Calculated properties

| Formula | Symmetry | Method | Result |
|---|---|---|---|
| cubic Na3PSe4 | I-43m | r2SCAN meta-GGA | average volume per atom 24.4 Å3/atom |
| orthorhombic AgCO3 | Ama2 | rev-vdW-DF2 | calculated density 3.73 g/cc; DOS at the Fermi level 0.377 per eV per atom |